First-principles data

Compound  Case  Functional  Remark  ¹¹⁵In quadrupolar coupling constant C_Q [MHz]
amorphous In-Ga-Zn oxide (In:Ga:Zn = 2:3:1)  In atom (bonded to 4 O and 1 H; to 4 O without the defect; 1.87 Å from the defect) at an O vacancy holding two H (charge +2; as one H on metal and a hydroxyl; the missing O was bonded to 2 In and 1 Ga; nearest metals Ga at 1.8 Å, In at 2.1 Å, In at 2.5 Å, Ga at 2.9 Å and Zn at 3.1 Å)  LAK on r²SCAN geometries  such values missed their lab check, which had only other elements; a learned potential made the glass  -389
amorphous In-Ga-Zn oxide (In:Ga:Zn = 3:1:1)  In atom (bonded to 6 O; 3.42 Å from the defect) at an O vacancy (charge +2; the missing O was bonded to 1 In, 1 Ga and 1 Zn; nearest metals In at 2.1 Å, Ga at 2.1 Å, Zn at 2.4 Å, In at 3.2 Å and Ga at 3.3 Å)  HSE06 on r²SCAN geometries  such values missed their lab check, which had only other elements; a learned potential made the glass; the sign means little, as η is near 1  150